Simulation summary

Zr4Ir7Si6 [Im-3m]
functional: DFT (r2SCAN)
NN Ir–Si separation: 2.48 Å
NN Zr–Ir separation: 2.85 Å

CsYTe4 [P4/nbm]
functional: r2SCAN+rVV10
nearest-neighbour Te–Te distance: 2.80 Å
NN Y–Te separation: 3.20 Å
NN Cs–Te separation: 3.90 Å